DFT results

CAM-B3LYP gives monoclinic CaAl<sub>2</sub>O<sub>4</sub> in P2<sub>1</sub>/m a calculated largest gap near E<sub>F</sub> of 10.18 eV and a calculated energy gap between occupied and unoccupied states of 10.18 eV.
MACE-MPA-0 (machine-learned potential) gives Zn-site Mo in stannite Cu<sub>2</sub>ZnSnS<sub>4</sub> (on 1 of 5 sublattice sites) a substitution energy E<sub>sub</sub> of 1.9 eV.
DFT-PBEsol gives P substituting for S (PS) in RbSO4F in P-1, triclinic (with 25% phosphorus) a calculated largest gap near E<sub>F</sub> of 2.570 eV and a calculated energy gap between occupied and unoccupied states of 0.226 eV.
v2-sregTM gives NbNi2Al in P63/mmc a DOS near E<sub>F</sub> (about ±0.2 eV) of 0.598 states/eV per atom.
DFT-HSE06 gives KNa2H3Cl6 in C2/m a ρ of 1.605 g/cc, a mean nearest-neighbour distance of 1.900 angstrom, a unit-cell parameter a of 7.775 angstrom, a lattice constant b of 13.50 angstrom, a lattice parameter c of 6.475 angstrom and a lattice parameter β (conventional cell) of 113.7 degrees.
PET-OMAD-S+D3(BJ) (machine-learned potential) gives Mg2SeIBr in C2/m a bulk modulus of 31 GPa.
MS-PBEl predicts that the monoclinic BaPbHgO<sub>2</sub>Br<sub>2</sub> (010) surface in Cm (film 10.3 angstroms in thickness) has an ionization potential (IP) of 5.2 eV.
DFT-r2SCAN gives N-site S (site 2 of 2) in orthorhombic Nb<sub>4</sub>Cr<sub>4</sub>CN<sub>3</sub> in Amm2 (on 1 of 6 sublattice sites) a unit-cell parameter a of 3.066 angstrom, a lattice constant b of 6.146 angstrom, a lattice parameter c of 14.91 angstrom, an average distance from the dopant site to its 6 nearest neighbors of 2.351 angstrom and a lattice volume change on a per-atom basis of 4.473 %.
SevenNet-0 (machine-learned potential) predicts that tetragonal Rh<sub>2</sub>Co<sub>3</sub> in I4/mmm has a heat of formation of 0.0 eV atom⁻¹.
DFT-HSE06 gives monoclinic AgIBr<sub>2</sub> in C2/m a calculated electronic band gap of 1.4 eV.
DFT-r2SCAN gives orthorhombic La<sub>2</sub>Ru<sub>5</sub>Si<sub>4</sub> in Fmmm a unit-cell parameter a of 5.920 angstrom, a lattice constant b of 10.30 angstrom and a lattice parameter c of 12.68 angstrom.
MS-PBEl predicts that orthorhombic ScHfZr<sub>2</sub> in Pnma has a DOS near E<sub>F</sub> (about ±0.4 eV) of 0.967 states/eV per atom.
DFT-HSE06 gives the hexagonal CaHSBr (11-20) surface in P6<sub>3</sub>mc (film 6.5 angstroms in thickness) an electron affinity χ of 1.9 eV.
DFT-PBEsol predicts that rhombohedral Sc<sub>7</sub>NiBr<sub>12</sub> in R-3 (remark: doubtful: the moment doesn't fit the electron count, so bands are partly filled on this k-mesh) has a largest local spin magnetic moment μ<sub>spin</sub> of 0.388 μB.
DFT (LDA) gives a neutral H interstitial in orthorhombic In<sub>5</sub>Al<sub>2</sub>PAs<sub>6</sub> in Imm2 (28 atoms/cell) (remark: doubtful) a total spin moment m<sub>s</sub> of the cell of 0.000 μB and a largest local spin magnetic moment μ<sub>spin</sub> of 0.000 μB.
DFT-PBEsol predicts that orthorhombic Sr<sub>2</sub>Au<sub>2</sub>Ge<sub>3</sub> in Cmcm has a heat of formation of -0.6 eV atom⁻¹.
DFT-r2SCAN gives the (110) surface of MgRhPdZn in F-43m (6.4 Å film) a surface formation energy of 1.6 J/m^2.
DFT-PBEsol predicts that rhombohedral Li<sub>3</sub>CuCl<sub>4</sub> in R3m has a cell volume per atom of 20 Å³ per atom.
WC gives La2Pt2GaGe5 in Amm2 (remark: doubtful: it includes the strain energy of another functional's geometry) a heat of formation of -0.8 eV atom⁻¹.
rVV10 gives rhombohedral MgGa<sub>2</sub>Te<sub>4</sub> in R-3m a heat of formation of -0.4 eV atom⁻¹.
DFT (LDA) gives S-site Bi (site 2 of 3) in monoclinic TiS<sub>3</sub> in P2<sub>1</sub>/m (on 1 of 24 sublattice sites) (remark: doubtful) a total spin moment m<sub>s</sub> of the cell of 0.386 μB and a largest local spin magnetic moment μ<sub>spin</sub> of 0.052 μB.
DFT-r2SCAN gives cubic MgPo in F-43m a bulk modulus of 32 GPa.
M08-SO predicts that Hg substituting for Ga (site 2 of 2) in Ga2Al3BN6 in R3 (1 in 8) has a calculated largest gap near E<sub>F</sub> of 4.376 eV, a calculated energy gap between occupied and unoccupied states of 0.000 eV, a total spin moment m<sub>s</sub> of the cell of 1 μB and a largest local spin magnetic moment μ<sub>spin</sub> of 0.186 μB.
DFT-HSE06 gives a neutral Cu interstitial in orthorhombic Y<sub>2</sub>ScN<sub>3</sub> in Cmc2<sub>1</sub> (36 atoms/cell) a calculated largest gap near E<sub>F</sub> of 1.523 eV and a calculated energy gap between occupied and unoccupied states of 0.000 eV.